Calculated properties

According to PBEsol, AlHgRbF6 (space group P312) has an E_form of -2.71 eV per atom. At the r2SCAN+D3(BJ) level, YMnSi (space group P4/nmm) shows an E_form of -0.66 eV per atom. At the LAK level, ZnCu3MnHf (space group R3m) (remark: not the ground state; doubtful: it includes the strain energy of another functional's geometry) shows an E_form of 0.00 eV per atom. According to r2SCAN, GaPtCa (space group P6_3/mmc) has an E_form of -0.93 eV per atom. According to HSE06, Zn4KSb3 (space group P4/mmm) has an E_form of -0.23 eV per atom. According to SevenNet-0 (machine-learned potential), InCuAu4 (space group P3m1) has an E_form of 0.04 eV per atom. According to PET-OMAD-S (machine-learned potential), ordered Mg0.5Cd0.5SnP2 (space group I-4) has an E_form of -0.19 eV per atom. At the HSE06 level, ZnIn2 (space group I4/mcm) shows an E_form of 0.02 eV per atom. According to SevenNet-l3i5 (machine-learned potential), Al2B3P4Sb (space group R3m) has an E_form of -0.16 eV per atom. At the LDA level, Al3Co (space group P6_3/mmc) shows an E_form of -0.45 eV per atom. Measurements on Al3Co (phase not stated) find a formation enthalpy of -36.4 kcal/mol, or -0.395 eV/atom (298 K). According to SevenNet-l3i5 (machine-learned potential), ZnAgCd2Ba (space group I4mm) has an E_form of -0.26 eV per atom. At the LDA level, ZrRhPdAg (space group Pmmm) (remark: doubtful: it includes the strain energy of another functional's geometry) shows an E_form of -0.60 eV per atom. According to PET-OMAD-S+D3(BJ) (machine-learned potential), Bi2AgBa2Li (space group P-6m2) has an E_form of -0.77 eV per atom. At the PET-OMat-S (machine-learned potential) level, ordered MgAgGaSe0.5S2.5 (space group P1) shows an E_form of -0.79 eV per atom. At the r2SCAN level, FeTe5 (space group C2/m) (remark: doubtful) shows an E_form of 0.06 eV per atom. At the HSE06 level, Sr3MgO (space group Pm-3m) (remark: doubtful: it includes the strain energy of another functional's geometry) shows an E_form of -1.04 eV per atom. At the r2SCAN+D3(BJ) level, LiNbO3-type SnZnO3 shows an E_form of -1.79 eV per atom. At the PET-OMat-S (machine-learned potential) level, Cd2SnHgS2Te2 (space group Cm) shows an E_form of -0.31 eV per atom. According to HSE06, BeMgCsBr5 (space group P1) has an E_form of -1.59 eV per atom. According to r2SCAN+rVV10, P2Se3 (space group P21/m) has an E_form of 0.02 eV per atom. At the SevenNet-0 (machine-learned potential) level, SnSrH6 (space group Fm-3m) shows an E_form of -0.02 eV per atom. According to PBEsol, Ru3NbB (space group Pm-3m) has an E_form of -0.26 eV per atom. At the r2SCAN level, Ca4PBiBrCl (space group P2/m) shows an E_form of -1.68 eV per atom. According to BEEF-vdW, Mg5In (space group P4/mmm) has an E_form of -0.01 eV per atom.